First-principles data

Within r2SCAN, the point defect Ge_{Al} in Al2ScSi (space group P4/mmm) (1 in every 16 substituted) is found to have a lattice constant a of 3.930 Å, a unit-cell edge length c of 4.291 Å, an average distance from the dopant site to its 12 nearest neighbors of 2.924 Å and a ΔV/V (per-atom volumes) of 0.450 %.
Within BEEF-vdW, a neutral Sc vacancy (12-fold site) in Sc6RuP2 (space group P31m) (27-atom cell) is found to have a mean density of states in a window of roughly ±0.4 eV centred on EF of 0.946 states/eV per atom.
Ge2HgS2 (space group R-3m) was studied in optB88-vdW, where its calculated min. direct gap equals 0.816 eV.
Within rev-vdW-DF2, a rubidium-for-potassium substitution in CsKSb3 (cesium potassium antimonide) (space group Fmmm, no. 69) (substituted fraction x = 1/6) (remark: doubtful: it includes the strain energy of another functional's geometry) is found to have a substitutional energy of -0.02 eV.
Within PBEsol+SOC, a vanadium-for-Pt substitution (next to 3 Se and 3 Te) in a sheet of Pt3Se4Te2 (1 in every 9 substituted) (remark: doubtful: the moment doesn't fit the electron count, so bands are partly filled on this k-mesh) is found to have a cell spin magnetic moment of 1.135 Bohr magnetons, a largest local spin magnetic moment μ_spin of 1.271 Bohr magnetons and a largest absolute orbital contribution to an atom's magnetic moment of 0.023 Bohr magnetons.
Within rev-vdW-DF2, Se substituting for S (site 1 of 2) in TaS2H (space group R3m) (1 in 14) is found to have a substitutional energy of 0.47 eV.
The point defect Ag_{Pt} (next to 12 Pt) in MoPt4 (space group I4/mmm) (12.5% Ag doping) was studied in WC, where its mean density of states in a window of roughly ±0.4 eV centred on EF equals 0.856 states/eV per atom.
Within rVV10, the point defect Cl_{S} in HfS2Se6Sn3 (space group P2/m) (1 in every 4 substituted) is found to have a substitutional energy of -1.00 eV.
Within v2-sregTM, a (110) thin film of MgPtZr2 (about 12 Å thick, with indium in place of the outermost magnesium) is found to have a mean density of states in a window of roughly ±0.2 eV centred on EF of 0.712 states/eV per atom.
A (010) thin film of Mo3Ti (t_film ≈ 9 Å, surface ∥ parent {110}_cubic, outermost Ti → Ta) was studied in HSE06, where its workfunction equals 4.68 eV.
Within HSE06, the (11-20) facet of HgSeSn (space group P3m1) (10.3 Å thick layer) is found to have a calculated min. direct gap of 1.372 eV.
Within optB88-vdW, In substituting for Zn in PdCuZnAl (space group P4mm) (1 in 8) is found to have a mean density of states in a window of roughly ±0.4 eV centred on EF of 0.276 states/eV per atom.